First-principles data

Compound; Symmetry; Theory; Result
TaNbW2Se6S2; No. 6; r2SCAN+D3(BJ); "density 7.885 g/cm³; mean distance to the nearest neighbour 2.495 Å; lattice constant a 5.797 Å; lattice constant b 3.342 Å; lattice constant c 12.82 Å; β of the conventional cell 90.14 °"
Ni8TiGeSi6; No. 146; r2SCAN; "density 6.749 g/cm³; mean distance to the nearest neighbour 2.341 Å; lattice constant a 6.249 Å; lattice constant c 16.55 Å; mean distance from Ge to its 7 nearest neighbours 2.397 Å; mean distance from Ti to its 7 nearest neighbours 2.586 Å"